At the r²SCAN+rVV10 level, an orthorhombic (Pca2_1) ZrO$_2$(111) ferroelectric capacitor with Ru(0001) electrodes at zero bias (6 cation planes thick, hcp Ru strained to fit the film, abrupt single-domain model, polarization counted from cubic fluorite, polarized from bottom to top, with one O vacancy just under cation plane 6 from the bottom (by its place in the cubic fluorite), on a site that is threefold in the bulk, one per 46 Å², neutral cell) (remark: not checked against measurements) shows a shortest vacancy–Zr distance after geometry optimization of 2.13 Å and a shortest vacancy–O distance after geometry optimization of 2.24 Å.